At the r2SCAN meta-GGA level, an O atom (bonded to 2 In and 1 Zn; to 2 In and 2 Zn without the defect; 3.03 Å from the defect) at an O vacancy holding one H (charge -1; as H on metal; the missing O was bonded to 1 In, 1 Ga and 2 Zn; nearest metals Zn at 1.8 Å, In at 2.0 Å, Ga at 2.2 Å, Zn at 2.3 Å and In at 3.4 Å) in amorphous InGaZnO4 (cooled at 270 K/ps) (remark: such values missed their lab check; a learned potential made the glass; it may ionize in a larger cell; metals trap two of the electrons, and in HSE06 such forms are almost never as stable as charge +1; includes a lasting rearrangement of the glass) shows a ¹⁷O QCC (C_Q) of 4.16 MHz and an EFG tensor asymmetry of 0.61. At the r2SCAN meta-GGA level, an O atom (bonded to 1 Ga and 3 Zn; 3.32 Å from the defect) at an O vacancy (charge 0; the missing O was bonded to 1 In, 1 Ga and 2 Zn; nearest metals In at 1.4 Å, Zn at 1.8 Å, Zn at 2.6 Å, Ga at 3.0 Å and Ga at 3.6 Å) in a-In–Ga–Zn–O with cation ratio In:Ga:Zn = 3:1:2 (remark: such values missed their lab check; a learned potential made the glass) shows a ¹⁷O QCC (C_Q) of -2.43 MHz and an EFG tensor asymmetry of 0.41. According to HSE06 on r2SCAN geometries, an O atom (bonded to 1 In and 2 Ga; 2.87 Å from the defect) at an O vacancy (charge 0; the missing O was bonded to 1 In and 3 Ga; nearest metals In at 1.5 Å, Ga at 1.6 Å, Ga at 2.7 Å, Ga at 2.7 Å and Ga at 3.1 Å) in indium gallium oxide (amorphous, 1 In per 1 Ga) (remark: such values missed their lab check; a learned potential made the glass; includes a lasting rearrangement of the glass) has a ¹⁷O QCC (C_Q) of 5.13 MHz. At the HSE06 on r2SCAN geometries level, an O atom (bonded to 4 In; 3.52 Å from the defect) at an O vacancy (charge 0; the missing O was bonded to 4 In; nearest metals In at 2.0 Å, In at 2.0 Å, In at 2.4 Å, In at 2.7 Å and In at 4.0 Å) in am-In2O3 (remark: such values missed their lab check; a learned potential made the glass; it may ionize in a larger cell) shows a ¹⁷O QCC (C_Q) of -2.53 MHz. At the HSE06 on r2SCAN geometries level, an O atom (bonded to 4 Zn; 3.86 Å from the defect) at interstitial H (charge -1; as a hydroxyl; nearest metals Zn at 2.4 Å, Zn at 2.4 Å, Zn at 2.4 Å, Ga at 2.9 Å and Zn at 2.9 Å) in gallium zinc oxide (amorphous, 1 Ga per 5 Zn) (remark: such values missed their lab check; a learned potential made the glass; metals trap two of the electrons, and in HSE06 such forms are almost never as stable as charge +1) shows a ¹⁷O QCC (C_Q) of -1.68 MHz. According to LAK on r2SCAN geometries, an O atom (bonded to 1 In and 2 Ga; 3.57 Å from the defect) at interstitial H (charge -1; as a hydroxyl; nearest metals Ga at 2.3 Å, Ga at 2.6 Å, Ga at 2.7 Å, In at 2.8 Å and Ga at 3.1 Å) in indium gallium oxide (amorphous, 1 In per 2 Ga) (remark: such values missed their lab check; a learned potential made the glass; metals trap two of the electrons, and in HSE06 such forms are almost never as stable as charge +1; includes a lasting rearrangement of the glass; the sign means little, as η is near 1) has a ¹⁷O QCC (C_Q) of 3.22 MHz. At the LAK on r2SCAN geometries level, an O atom (bonded to 3 Ga; 2.88 Å from the defect) at an O vacancy (charge 0; the missing O was bonded to 3 Ga; nearest metals Ga at 1.5 Å, Ga at 1.6 Å, Ga at 2.2 Å, Ga at 3.4 Å and Ga at 3.5 Å) in am-Ga2O3 (remark: such values missed their lab check; a learned potential made the glass) shows a ¹⁷O QCC (C_Q) of 5.68 MHz. According to HSE06 on r2SCAN geometries, an O atom (bonded to 1 Ga and 2 Zn; 3.87 Å from the defect) at interstitial H (charge -1; as a hydroxyl; nearest metals Zn at 2.3 Å, Zn at 2.4 Å, Ga at 2.6 Å, Ga at 2.6 Å and Ga at 2.9 Å) in gallium zinc oxide (amorphous, 1 Ga per 2 Zn) (remark: such values missed their lab check; a learned potential made the glass; metals trap two of the electrons, and in HSE06 such forms are almost never as stable as charge +1) has a ¹⁷O QCC (C_Q) of 5.50 MHz. At the HSE06 on r2SCAN geometries level, an O atom (bonded to 2 In, 1 Ga and 1 Zn at 2.00 to 2.28 Å) in amorphous In-Ga-Zn oxide (In:Ga:Zn = 1:1:2) (defect-free, quenched sample 6) (remark: such values missed their lab check; a learned potential made the glass) shows a ¹⁷O QCC (C_Q) of 2.33 MHz. According to r2SCAN meta-GGA, an O atom (bonded to 1 In, 1 Ga and 2 Zn at 1.80 to 2.31 Å) in a-In–Ga–Zn–O with cation ratio In:Ga:Zn = 2:2:1 (defect-free, melt-quenched sample 8) (remark: such values missed their lab check; a learned potential made the glass) has a ¹⁷O QCC (C_Q) of -3.41 MHz and an EFG tensor asymmetry of 0.39. At the LAK on r2SCAN geometries level, an O atom (bonded to 4 In; 3.54 Å from the defect) at an O vacancy (charge 0; the missing O was bonded to 3 In; nearest metals In at 1.6 Å, In at 2.0 Å, In at 2.3 Å, In at 3.6 Å and In at 3.6 Å) in indium zinc oxide (amorphous, 2 In per 1 Zn) (remark: such values missed their lab check; a learned potential made the glass; it may ionize in a larger cell) shows a ¹⁷O QCC (C_Q) of -1.89 MHz. According to LAK on r2SCAN geometries, an O atom (bonded to 2 Ga and 1 Zn at 1.85 to 1.97 Å) in amorphous In-Ga-Zn oxide (In:Ga:Zn = 2:3:1) (defect-free, quenched sample 1) (remark: such values missed their lab check; a learned potential made the glass) has a ¹⁷O QCC (C_Q) of 5.14 MHz. According to r2SCAN meta-GGA, an O atom (bonded to 1 In, 1 Ga and 1 Zn; 3.78 Å from the defect) at interstitial H (charge +1; as a hydroxyl; nearest metals In at 2.4 Å, In at 2.5 Å, Ga at 2.6 Å, In at 2.8 Å and In at 3.0 Å) in a-In–Ga–Zn–O with cation ratio In:Ga:Zn = 2:1:1 (remark: such values missed their lab check; a learned potential made the glass) has a ¹⁷O QCC (C_Q) of 5.28 MHz and an EFG tensor asymmetry of 0.16. According to r2SCAN with semicore states, an O atom (bonded to 2 Ga and 1 Zn at 1.85 to 2.03 Å) in a-In–Ga–Zn–O with cation ratio In:Ga:Zn = 1:2:1 (defect-free, melt-quenched sample 4) (remark: such values missed their lab check; a learned potential made the glass) has a ¹⁷O QCC (C_Q) of 5.62 MHz. According to HSE06 on r2SCAN geometries, an O atom (bonded to 1 In, 1 Ga and 1 Zn; 3.00 Å from the defect) at an O vacancy (charge 0; the missing O was bonded to 2 In and 1 Ga; nearest metals Ga at 1.6 Å, In at 1.7 Å, In at 2.2 Å, Zn at 2.7 Å and Ga at 2.7 Å) in a-In–Ga–Zn–O with cation ratio In:Ga:Zn = 1:3:2 (remark: such values missed their lab check; a learned potential made the glass) has a ¹⁷O QCC (C_Q) of 3.68 MHz. According to LAK on r2SCAN geometries, an O atom (bonded to 1 In and 3 Zn; 3.70 Å from the defect) at an O vacancy holding two H (charge 0; as two H on metals; the missing O was bonded to 2 In and 2 Zn; nearest metals Zn at 1.9 Å, In at 2.2 Å, Zn at 2.5 Å, In at 2.5 Å and Zn at 3.0 Å) in amorphous In-Ga-Zn oxide (In:Ga:Zn = 3:1:1) (remark: such values missed their lab check; a learned potential made the glass) has a ¹⁷O QCC (C_Q) of 1.14 MHz. At the HSE06 on r2SCAN geometries level, an O atom (bonded to 2 Ga and 1 Zn at 1.85 to 1.89 Å) in a-In–Ga–Zn–O with cation ratio In:Ga:Zn = 4:2:3 (defect-free, melt-quenched sample 6) (remark: such values missed their lab check; a learned potential made the glass) shows a ¹⁷O QCC (C_Q) of 5.01 MHz. At the HSE06 on r2SCAN geometries level, an O atom (bonded to 1 In and 2 Zn; to 2 In and 2 Zn without the defect; 3.41 Å from the defect) at interstitial H (charge -1; as H on metal; nearest metals Zn at 1.6 Å, Zn at 1.7 Å, In at 2.7 Å, In at 3.4 Å and Ga at 3.6 Å) in a-In–Ga–Zn–O with cation ratio In:Ga:Zn = 5:1:6 (remark: such values missed their lab check; a learned potential made the glass; usually not the lowest form at this charge; includes a lasting rearrangement of the glass) shows a ¹⁷O QCC (C_Q) of 3.91 MHz. At the r2SCAN meta-GGA level, an O atom (bonded to 1 In and 3 Zn; 3.27 Å from the defect) at an O vacancy (charge 0; the missing O was bonded to 2 In and 2 Zn; nearest metals Zn at 1.6 Å, In at 2.0 Å, Zn at 2.2 Å, In at 2.6 Å and Zn at 2.7 Å) in indium zinc oxide (amorphous, 1 In per 3 Zn) (remark: such values missed their lab check; a learned potential made the glass; it may ionize in a larger cell; the sign means little, as η is near 1) shows a ¹⁷O QCC (C_Q) of 2.22 MHz and an EFG tensor asymmetry of 0.98. At the r2SCAN meta-GGA level, an O atom (bonded to 3 In at 2.05 to 2.10 Å) in amorphous In-Ga oxide (In:Ga = 2:1) (defect-free, quenched sample 2) (remark: such values missed their lab check; a learned potential made the glass) shows a ¹⁷O QCC (C_Q) of 5.34 MHz and an EFG tensor asymmetry of 0.48. According to HSE06 on r2SCAN geometries, an O atom (bonded to 1 In, 1 Ga and 1 Zn at 1.81 to 2.14 Å) in a-In–Ga–Zn–O with cation ratio In:Ga:Zn = 1:1:4 (defect-free, melt-quenched sample 3) (remark: such values missed their lab check; a learned potential made the glass) has a ¹⁷O QCC (C_Q) of 5.37 MHz. At the HSE06 on r2SCAN geometries level, an O atom (bonded to 4 In; 3.40 Å from the defect) at an O vacancy (charge 0; the missing O was bonded to 2 In and 1 Ga; nearest metals Ga at 1.8 Å, In at 2.1 Å, In at 2.6 Å, In at 3.1 Å and In at 3.2 Å) in amorphous In-Ga-Zn oxide (In:Ga:Zn = 10:1:1) (remark: such values missed their lab check; a learned potential made the glass; it may ionize in a larger cell) shows a ¹⁷O QCC (C_Q) of 3.12 MHz. According to r2SCAN meta-GGA, an O atom (bonded to 2 In and 1 Zn; 3.39 Å from the defect) at an O vacancy (charge +2; the missing O was bonded to 3 In; nearest metals In at 2.5 Å, In at 2.5 Å, In at 2.5 Å, In at 3.3 Å and Zn at 3.4 Å) in a-In–Ga–Zn–O with cation ratio In:Ga:Zn = 2:1:2 (remark: such values missed their lab check; a learned potential made the glass; includes a lasting rearrangement of the glass) has a ¹⁷O QCC (C_Q) of -3.17 MHz and an EFG tensor asymmetry of 0.62. According to r2SCAN meta-GGA, an O atom (bonded to 2 Ga and 1 Zn at 1.82 to 1.97 Å) in amorphous In-Ga-Zn oxide (In:Ga:Zn = 1:4:1) (defect-free, quenched sample 2) (remark: such values missed their lab check; a learned potential made the glass) has a ¹⁷O QCC (C_Q) of 4.96 MHz and an EFG tensor asymmetry of 0.08.